Simulation summary

Hf6Os7Al16 in Fm-3m, (111) surface / DFT-r2SCAN / surface energy: 2.00 J/m²